| formula | symmetry | method | EST(h⁺) [eV] | depth of the in-gap state of the self-trapped hole [eV] |
|---|---|---|---|---|
| Mg₂TeO₅ | C2/c, monoclinic | r²SCAN | 0.807 | 2.09 |